DFT results

Task: estimate the ωB97X-D3(BJ) result for the gas-phase protolysis Mo((CH3)3CN)2(N(CH3)2)2 + CH3CH(CH3)OH → Mo(CH3CH(CH3)O)((CH3)3CN)2(N(CH3)2) + HN(CH3)2.
Answer: length of the reacting Mo–N bond in the first reactant 1.96 Å, BO_Mayer(Mo–N) of the reacting bond in reactant 1 0.81, Hirshfeld charge of Mo in the first reactant 0.76 e, separation between the H and O atoms of the second reactant's reacting bond 0.96 Å and second-reactant Mayer bond order for the H–O bond that undergoes reaction 0.98

Q: What does ωB97X-D3(BJ) give for the transition state of the gas-phase protolysis Mo(N(CH3)2)4 + (CH3)2NNH2 → Mo(CH3N(CH3)NH)(N(CH3)2)3 + HN(CH3)2 (singlet-state reaction)?
A: The Mo···N separation in the bond undergoing cleavage is 2.18 Å, the MBO(Mo–N) for the breaking bond is 0.56, the H···N separation in the bond undergoing cleavage is 1.36 Å, the MBO(H–N) for the breaking bond is 0.41, the r_Mo–N (forming bond) is 2.30 Å and the Mayer bond order of the forming Mo-N bond is 0.48.

Q: What does ωB97X-D3(BJ) give for the gas-phase protolysis Mo((CH3)3CN)2(N(CH3)2)2 + N2H4 → Mo((CH3)3CN)2(N(CH3)2)(NH2NH) + HN(CH3)2?
A: The r(Mo–N) for the bond formed in the first product is 1.96 Å, the MBO(Mo–N) for the new bond in the first product is 1.03, the partial atomic charge (Hirshfeld) on Mo in product 1 is 0.75 e, the length of the newly formed H–N bond in the second product is 1.01 Å and the Mayer bond order of the new H-N bond in the second product is 0.98.

Task: estimate the B3LYP-D4/C-PCM result for the transition state in the aqueous cleavage of the Mo-N bond of MoO2(OH)-NHMoO2OH (a cluster model of the oxidised surface of a nitride of Mo) by water (3 further explicit waters, in pure water, hydrolysis; at this point: Mo-N breaks).
Answer: r(Mo–N_leaving) 3.145 Å and imaginary frequency magnitude 64 1/cm